{"formula": "SrMg6Al2", "sg": "P4/mmm", "xc": "r²SCAN", "volume [Å³ per atom]": 24}
{"formula": "tetragonal Mg4SeSTe2", "sg": "I-4, no. 82", "xc": "PBEsol+D3", "volume [Å³ per atom]": 28}
{"formula": "monoclinic Ba3Li2ZnCd3Ga6", "sg": "C2, no. 5", "xc": "GGA-PBEsol", "volume [Å³ per atom]": 23}
{"formula": "Au4InGa2", "case": "(10-11)-oriented film, about 11 Å thick (on the ordered crystal's own axes), with Sn for the outermost Ga", "xc": "GGA-PBEsol", "work function [eV]": 4.5}